First-principles data

1. cubic In<sub>2</sub>O<sub>3</sub>, indium vacancy, charge 0, spin 1/2, on the In site with 6 O at a mean 2.19 Å, about C2 symmetry, nucleus: In with 5 O at 2.05 to 2.21 Å, 3.16 Å from the atom with the most spin, mean of 2 alike: DD-PBE0 on HSE06 geometries (remark: the isotropic part lacks core polarization) A<sub>iso</sub>(¹¹⁵In) -7.11 MHz, ¹¹⁵In anisotropic HF coupling A<sub>aniso</sub> (A∥ = A<sub>iso</sub> + 2A_aniso) 0.36 MHz